Calculated properties

Within r²SCAN, Al4Ca7Ge6 in Cmmm, orthorhombic (face: (0 1 0), rich: Ge) is found to have an E_surf of the energetically preferred (010) termination in the Ge-rich limit of 0.49 J/m^2.